First-principles data

- rhombohedral Bi2Te3 in R-3m, sheet, 1 layer: CHGNet 0.3.0+D3(BJ) (machine-learned potential) cleavage energy 0.37 J/m2
- 3R-tantalum(IV) sulfide in #160, two-dimensional (2D) nanosheet, 1 layer: r2SCAN+D3(BJ) cleavage energy 0.44 J/m2
- ordered BiSbSe₀.₅Te₂.₅ in #12, two-dimensional (2D) nanosheet, 1 layer: PET-MAD-S 1.6+D3(BJ) (machine-learned potential) cleavage energy 0.33 J/m2
- alpha-GeSe in Pnma, sheet, 3 layers: rev-vdW-DF2 (remark: doubtful) cleavage energy 0.47 J/m2
- PtSSe in #12, two-dimensional (2D) nanosheet, 2 layers: rev-vdW-DF2 cleavage energy 0.41 J/m2
- MoSeTe in #186, two-dimensional (2D) nanosheet, 3 layers: rev-vdW-DF2 cleavage energy 0.46 J/m2
- WSeTe in #164, two-dimensional (2D) nanosheet, 2 layers: PBE+D3(BJ) cleavage energy 0.68 J/m2
- FeSe in P4/nmm, sheet, 1 layer: rev-vdW-DF2 (remark: doubtful) cleavage energy 0.39 J/m2